Compound; Case; Theory; Remark; Result
unsupported (111) nanosheet comprising 5 cationic layers of m-HfO2 (P21/c); 2 F in place of one O, substitution density 2 per 49 Å² on each surface; r2SCAN on r2SCAN+rVV10 geometries; not checked against measurements; "surface energy γ (mean of both faces, relative to the crystal and free HF and H2O at 0 K) 0.03 J m⁻²; ΔE vs. bulk m-phase (P21/c) and free HF and H2O at 0 K 10.1 meV per cation; reaction energy ΔEr of the pristine film with HF, releasing H2O, per O replaced by 2 F (negative if favourable) -2.205 eV; size of the vacuum-level shift from one face to the other 0.00 eV"
Ge(100)-(2×1), with one OH and one H on each dimer, and every OH on the same side of the row; "band of the O-H stretch of OH bonded to Ge (the lower in wavenumber of 2 such; one mode per cell) at the reacting site after the step O-H* + HfCl4 → O-HfCl3* + HCl, 1.3 nm² cell"; r2SCAN+rVV10; the product may have lower forms; "avg. bond length (stretching bonds) 0.969 Å; bond-parallel Cartesian force constant k∥ between the two bonded atoms 47.5 eV/Å²"